Simulation summary

r2SCAN+rVV10 run on α-cristobalite SiO2(101) with 4.9 single silanols per nm², gain peak (mostly the O-H stretch of OH bonded to Si) in the infrared difference spectrum (after less before, reacting groups only, field normal to the surface, 20 cm-1 line width) of the step O-HfCl3* + N2H4 → O-HfCl2(NHNH2)* + HCl (earlier: HfCl4 binds at O-H and loses Cl as HCl), 1.6 nm² cell (remark: not checked against measurements; the product may have lower forms) finished: gain in integrated IR intensity per cell, taken as that of one line of matching height = 6.7 km/mol